DFT results

We ran r²SCAN on SiZr2TiO8 [#35] and found that its V/N is 10.9 A^3/atom. When CuGa3Sb2Se2 [P-4m2] is calculated with HSE06, the V/N is 25.5 A^3/atom.